Simulation summary

## Si: the Si(001) surface with 1 B, 1 Cl and 2 Si added, structure 3aa800
PBEsol results
net change in energy since the start: 0.60 eV

## HfO2: monoclinic HfO2 with 1 C, 1 F and 3 H added, and 1 O removed, structure 4f225f
PBEsol results
net change in energy since the start: -3.70 eV